{"compound": "Ga-substituted wurtzite Al0.67Sc0.33N (50% cation-site substitution)", "system": "stress-free, Ga24Sc16Al8N48 SQS supercell, one configuration", "method": "LDA", "low-frequency dielectric constant for E ⊥ c, clamped cell": 10.65, "ε_∥(0) for E ∥ c at fixed strain": 13.42}
{"compound": "Y-substituted wurtzite GaN (33.3% cation-site substitution)", "system": "(0001) film, -1% biaxial strain, one Ga32Y16N48 SQS", "method": "r²SCAN+rVV10", "remark": "not checked against measurements", "low-frequency dielectric constant for E ⊥ c, clamped cell": 11.47, "ε_∥(0) for E ∥ c at fixed strain": 14.26}
{"compound": "Ca/O co-substituted wurtzite Al0.67Sc0.33N (8.33% of cation sites Ca, 8.33% of anion sites O)", "system": "stress-free, Al28Sc16Ca4N44O4 SQS supercell, one configuration", "method": "PBEsol", "low-frequency dielectric constant for E ⊥ c, clamped cell": 10.24, "ε_∥(0) for E ∥ c at fixed strain": 14.03}
{"compound": "Sb-substituted wurtzite AlN (25% cation-site substitution)", "system": "stress-free, Al36Sb12N48 SQS supercell, one configuration", "method": "r²SCAN", "low-frequency dielectric constant for E ⊥ c, clamped cell": 19.16, "ε_∥(0) for E ∥ c at fixed strain": 18.17}
{"compound": "wurtzite AlN with Be on 4.17% of the cation sites and Hf on 4.17% of the cation sites", "system": "stress-free, one quasi-random Al44Be2Hf2N48 cell", "method": "HSE06", "low-frequency dielectric constant for E ⊥ c, clamped cell": 8.16, "ε_∥(0) for E ∥ c at fixed strain": 9.85}
{"compound": "wurtzite Al0.67Sc0.33N with La on 8.33% of the cation sites", "system": "stress-free, one quasi-random Al28Sc16La4N48 cell", "method": "r²SCAN+rVV10", "low-frequency dielectric constant for E ⊥ c, clamped cell": 11.27, "ε_∥(0) for E ∥ c at fixed strain": 15.11}
{"compound": "wurtzite AlN with Sr on 25% of the cation sites and Hf on 25% of the cation sites", "system": "stress-free, one quasi-random Al24Sr12Hf12N48 cell", "method": "LDA", "low-frequency dielectric constant for E ⊥ c, clamped cell": 12.63, "ε_∥(0) for E ∥ c at fixed strain": 15.63}
{"compound": "wurtzite Al0.75Sc0.25N with hafnium substituted on 6.25% of cation sites and a compensating cation-vacancy concentration of 2.08% of cation sites", "system": "(0001) film, -1% biaxial strain, one Al32Sc12Hf3N48 SQS", "method": "r²SCAN+rVV10", "remark": "not checked against measurements", "low-frequency dielectric constant for E ⊥ c, clamped cell": 9.35, "ε_∥(0) for E ∥ c at fixed strain": 14.32}
{"compound": "w-AlN", "system": "(0001) film, equibiaxial strain -2% (tensile positive)", "method": "r²SCAN+rVV10", "remark": "not checked against measurements", "low-frequency dielectric constant for E ⊥ c, clamped cell": 7.45, "ε_∥(0) for E ∥ c at fixed strain": 8.81}
{"compound": "Y-substituted wurtzite AlN (16.7% cation-site substitution)", "system": "(0001) film, -2% biaxial strain, one Al40Y8N48 SQS", "method": "r²SCAN+rVV10", "remark": "not checked against measurements", "low-frequency dielectric constant for E ⊥ c, clamped cell": 8.98, "ε_∥(0) for E ∥ c at fixed strain": 10.79}
{"compound": "wurtzite AlN with Zn on 8.33% of the cation sites and O on 8.33% of the anion sites", "system": "stress-free, one quasi-random Al44Zn4N44O4 cell", "method": "r²SCAN", "low-frequency dielectric constant for E ⊥ c, clamped cell": 7.94, "ε_∥(0) for E ∥ c at fixed strain": 9.31}
{"compound": "wurtzite Al0.75Sc0.25N with carbon and oxygen impurities occupying 2.08% and 2.08% of the anion sublattice, respectively", "system": "stress-free, Al36Sc12CN46O SQS supercell, one configuration", "method": "LDA", "low-frequency dielectric constant for E ⊥ c, clamped cell": 9.42, "ε_∥(0) for E ∥ c at fixed strain": 13.59}